Simulation summary

Compound, Symmetry, Case, Method, Remark, Isotropic component of the ¹H hyperfine tensor [MHz], ¹H dipolar hyperfine coupling T (A∥ = a_iso + 2T) [MHz], net spin within the atom's Voronoi cell [electrons]
alpha-Al2O3, R-3c, "Hf on Al's site next to interstitial H, charge +1, spin 1/2, about C1 symmetry, nucleus: H with 2 O at 1.78 to 2.03 Å, 1 Hf at 1.92 Å and 1 Al at 1.93 Å, part of the defect and with the most spin", PBEsol on HSE06 geometries, this charge is never the stable one, 1035, 12.5, 0.523